First-principles data

We ran r2SCAN+rVV10 on a (110) film of niobium monoxide (around 10 angstroms thick, outermost niobium swapped out for tantalum) and found that its electronic density of states near the Fermi level (within about 0.2 eV) is 0.524 states/eV per atom.

When the (110) surface plane of Zr₄HfC₅ [I4/mmm, #139] (film 7.0 angstroms in thickness) is calculated with HSE06, the electronic density of states near the Fermi level (within about 0.2 eV) is 0.086 states/eV per atom.

We ran r²SCAN on the (11-20) surface of Ba3SnN [P63/mmc] (7.6 Å film) and found that its electronic density of states near the Fermi level (within about 0.2 eV) is 0.970 states/eV per atom.

We ran HSE06 on SnGe₂ [I4̄m2, #119] and found that its electronic density of states near the Fermi level (within about 0.2 eV) is 0.008 states/eV per atom.

We ran PBEsol+SOC on the (100) surface plane of AlMn₅ [Cmmm, #65] (film 3.9 angstroms in thickness) (remark: doubtful) and found that its electronic density of states near the Fermi level (within about 0.2 eV) is 1.624 states/eV per atom, its largest atomic spin magnetic moment is 2.145 μ_B and its magnitude of the largest atomic orbital magnetic moment is 0.010 μ_B.

We ran GGA-PBEsol on the (001) surface plane of Fe₅Cr₂ [I4/mmm, #139] (film 9.6 angstroms in thickness) and found that its electronic density of states near the Fermi level (within about 0.2 eV) is 1.250 states/eV per atom, its spin polarization near the Fermi level is 61.17 % and its largest atomic spin magnetic moment is 2.490 μ_B.

We ran r²SCAN on Co₂ZrP₂ [P3̄m1, #164] and found that its electronic density of states near the Fermi level (within about 0.2 eV) is 0.814 states/eV per atom.

We ran HSE06 on the (010) surface of Ca3Ga4Al2 [C2/m] (4.4 Å film) and found that its electronic density of states near the Fermi level (within about 0.2 eV) is 0.550 states/eV per atom.

When a (010) film of PdNiSn (about 9 Å thick (on the ordered crystal's own axes), with Cu for the outermost Pd) is calculated with vdW-DF-cx, the electronic density of states near the Fermi level (within about 0.2 eV) is 0.471 states/eV per atom.

When the (010) surface of Au5Cu [Cmmm] (12.2 Å film) is calculated with HSE06 (remark: doubtful), the electronic density of states near the Fermi level (within about 0.2 eV) is 0.214 states/eV per atom.

We ran r2SCAN+D3(BJ)-ATM+SOC on the (10-10) surface of Ti6AuAs2 [P-62m] (12.1 Å film) and found that its electronic density of states near the Fermi level (within about 0.2 eV) is 1.120 states/eV per atom.

We ran v2-sregTM on RhIr₂Sc₄ [R3̄m, #166] and found that its electronic density of states near the Fermi level (within about 0.2 eV) is 0.578 states/eV per atom.

When the (100) surface of W2RuPt [I4/mmm] (7.8 Å film) is calculated with r²SCAN (remark: doubtful), the electronic density of states near the Fermi level (within about 0.2 eV) is 0.862 states/eV per atom.

We ran LDA on the (010) surface plane of Ni₂CoVSi₅ [Imm2, #44] (film 7.6 angstroms in thickness) and found that its electronic density of states near the Fermi level (within about 0.2 eV) is 0.441 states/eV per atom.

When the (100) surface plane of ScYAs [P4/nmm, #129] (film 12.2 angstroms in thickness) is calculated with r²SCAN, the electronic density of states near the Fermi level (within about 0.2 eV) is 0.968 states/eV per atom.

We ran LDA on Ti₂Hf₃C₂N₃ [Imm2, #44] and found that its electronic density of states near the Fermi level (within about 0.2 eV) is 0.305 states/eV per atom.